Computed values

| crystal | space group | system | functional | remark | electron effective mass [m_e] | experiment |
|---|---|---|---|---|---|---|
| GaAl2P3 | Cc | - | DFT (LDA) | doubtful | 0.34 | - |
| GaAs (gallium(III) arsenide) | - | - | WC | - | 0.02 | electron mass = 0.067 m_e (bulk) |
| PAsO4 | Cmcm | - | DFT-PBE | - | 0.58 | - |
| Li2ScYS4 | C2/m | - | DFT-PBEsol | doubtful | 0.52 | - |
| CsPbBr2Cl | P4/mmm | (100) plane strained biaxially by -0.8% | DFT (r2SCAN) | - | 0.23 | - |
| Pb2ZrTiO6 | Pmm2 | -2.25% biaxial strain in the (001) plane | SCAN | doubtful | 0.52 | - |
| CaCdHg6S8 | P-42m | at 8 GPa | DFT-PBEsol | - | 0.07 | - |
| InGa2BN4 | P3m1 | at 4 GPa | LAK | - | 0.24 | - |
| W2MoTe2SSe3 | - | two-dimensional (2D) nanosheet | DFT-PBE | - | 0.54 | - |
| HfZrSe4 | P4/nbm | - | DFT-PBE | - | 0.56 | - |
| Ba2TiPbO6 | Fm-3m | - | DFT-PBEsol | - | 0.37 | - |
| Ge3Si5 | Amm2 | +2% (100) biaxial strain, out-of-plane dimension fixed | DFT-PBE | doubtful: the gap is so narrow that the bands may be inverted | 0.11 | - |
| α-tin(II) sulfide | Pnma | - | optB88-vdW | - | 0.19 | electron mass = 0.45 m_e (density-of-states, approximate) |
| Li2CdSnS4 | Pmn21 | - | rev-vdW-DF2 | - | 0.26 | - |
| NaMnBi | P4/nmm | (110) plane strained biaxially by +1.5% | DFT-PBE | doubtful: the result may have an error that comes from the set-up or the analysis | 1.31 | - |
| AgCuBr2 | R3m | +2.25% uniaxial strain along [0001] | revPBE | - | 0.21 | - |
| BaMgTe2O7 | Ama2 | uniaxially strained by +3% along [100], zero transverse strain | DFT (r2SCAN) | - | 1.05 | - |
| ScAl3O6 | R-3 | - | r2SCAN+D3(BJ) | doubtful | 2.77 | - |
| Al2AsSb | P-4m2 | - | DFT-PBEsol | - | 0.13 | - |
| WMoO6 | - | two-dimensional (2D) nanosheet, ε = +1.5% along the shortest lattice translation, zero transverse strain | DFT-PBE | - | 0.54 | - |
| WMoS4 | R3m | +2.4% biaxial strain in the (0001) plane, other dimensions held | PBE+D3(BJ) | - | 0.61 | - |
| SrPbZr2O6 | Pmm2 | (010) plane strained biaxially by +1.6% | DFT-PBEsol | doubtful | 1.31 | - |
| ZnSiO3 (zinc metasilicate) | Cm | (001) plane strained biaxially by -2% | DFT-PBEsol | - | 0.32 | - |
| GeO2 (germanium oxide) | C2/c | +1.6% (001) biaxial strain, out-of-plane dimension fixed | DFT-PBE | - | 0.48 | - |
| SnSi4Ge5 | I-4 | - | DFT (r2SCAN) | doubtful | 0.26 | - |
| In8TeSSe6 | Cm | - | DFT (LDA) | doubtful: the gap is so narrow that the bands may be inverted | 0.06 | - |
| YGa2Al3N6 | P3m1 | +1% biaxial strain in the (11-20) plane | DFT-PBE | - | 0.23 | - |
| Pb2MoWO8 | I-4 | -3% uniaxial strain along [110] | DFT-PBEsol | doubtful | 1.17 | - |
| In4Ga3AlN8 | Pm | - | DFT-PBE | - | 0.07 | - |
| ScGa2N3 | Cm | - | DFT-PBEsol | - | 0.22 | - |
| Ba2SrHf3O9 | Cmmm | - | vdW-DF-cx | - | 0.46 | - |
| NaLi3H4 | Pmmm | - | DFT (LDA) | - | 0.35 | - |